A pair made of a Be substitutional on Ga and a B substitutional on Ga (Be_Ga–B_Ga) in gallium nitride (charge 0, spin 1/2, about Cs symmetry, nucleus: Ga with 4 N at 1.95 Å, 4.5 Å from the atom with the most spin, mean of 2 alike) was studied in DD-PBE0 on HSE06 geometries, where its ⁶⁹Ga nuclear quadrupole coupling eQV_zz/h equals 1.85 MHz and its net unpaired spin inside the atomic Voronoi polyhedron equals 0.000 electrons.